Calculated properties

With r2SCAN meta-GGA, we obtain for La2Zr3Si4 (P2_1/c, monoclinic) (remark: the magnetic order is undecided) a largest atom-resolved magnetic moment of 0.14 μB, a saturation magnetization of 0.03 T and an abs((N_↑ − N_↓)/(N_↑ + N_↓)) at E_F of 14 %.

With PBEsol, for the best-conducting or the mean polarisation, we obtain for Ti3Zn2Ga (Cmmm, orthorhombic) (wavelength: 555, thickness: 200) (remark: above a zero of ε1 at 1.65 eV that is too damped to count) a lowest plasmon energy for the most conductive or the average polarisation of 15.67 eV.

With r²SCAN+rVV10 with the gap of HSE06, with independent particles, we obtain for Bi2TiO5 (Cmc21) a film extinction coefficient at 633 nm of 0.00 and a film refractive index at 633 nm of 2.30.

Calculations on CuGa2AsTe2 (I-4m2, tetragonal) (temperature: 300) with Boltzmann equation in the hybrid HSE06 yield a direction-averaged lattice thermal conductivity κ_lat at 300 K from the HSE06 phonon BTE of 11.76 W/(m·K), a lowest principal lattice thermal conductivity (LTC) at 300 K from an HSE06 phonon BTE calculation of 7.62 W/(m·K), a ratio of largest to smallest principal lattice thermal conductivity at 300 K from the phonon Boltzmann equation at the HSE06 level of 1.81, an avg. phonon linewidth/frequency (300 K, BTE, HSE06) of 0.77 % and a coherence (tunnelling) conductivity normalised to total κ_L at 300 K (HSE06 + BTE) of 0.56 %.

Calculations on SnGe3 (P-4m2, tetragonal) with r²SCAN, with independent particles yield a film extinction coefficient at 193 nm of 2.43 and a film refractive index at 193 nm of 0.80.

With r2SCAN meta-GGA, we obtain for CsTbZnO3 (Cmcm) a cell volume per atom of 18.2 Å³ per atom.

Calculations on Pr2TeS (R3m, rhombohedral) with r²SCAN+rVV10 yield a cell volume per atom of 28.2 Å³ per atom.

Calculations on Co6H (P-31m, trigonal) (wavelength: 633, thickness: 10) with r2SCAN meta-GGA yield a CIE b* of -3, a chroma C* of 3, a solar absorption efficiency of a flat surface of 32 %, a visible light transmission (VLT) at 10 nm film thickness of 13 %, a width of the photon-energy range with indefinite permittivity of 0.00 eV and a reflectance contrast between polarisations at 633 nm of 3 points.

Calculations on FeNbTe3 (P21/m) (no spin) with r2SCAN meta-GGA yield a ρ_calc of 6.62 g/cc, an E_coh of 3.77 eV per atom and a N(E_F) of 0.482 per eV per atom.

With r2SCAN meta-GGA, we obtain for Y2CuGaGe2 (Pmm2, orthorhombic) a modulus of rigidity (G) of 65 GPa and a modulus of elasticity of 157 GPa.

Calculations on Bi(N3)3 (P-1, triclinic) with r²SCAN+D4 yield a cell volume per atom of 13.7 Å³ per atom.

With r2SCAN meta-GGA, we obtain for CaScO(BO3) (Pnma, orthorhombic) a percentage of the positive CTE contribution offset by negative-Grüneisen modes at 300 K (r2SCAN) of 2 % and a direction-averaged CLTE at 300 K (full QHA with r2SCAN) of 10.2 ppm/°C.

With r²SCAN+rVV10, we obtain for Sr2ZrSe4 (Pbam) a cell volume per atom of 28.1 Å³ per atom.

Calculations on BaTe3O7 (P21/c) with strained cells' levels (r²SCAN, without spin-orbit coupling) yield a deformation potential Ξ of the conduction band of 0.4 eV.

With r²SCAN, from the Fermi surface, we obtain for Rh2TiSn (I4/mmm, tetragonal) an average plasma frequency of 2.65 eV.

Calculations on InGeSe (R-3m, rhombohedral) with HSE06 with spin-orbit coupling where it matters, over all directions yield an effective mass of electrons of 0.08 m₀.